compound, symmetry, theory, E_f [eV atom⁻¹]
ZrZn7, P4/mmm, DFT-r2SCAN, -0.13
hexagonal V2Rh3Pt3, "P-6m2, #187", DFT-r2SCAN, -0.46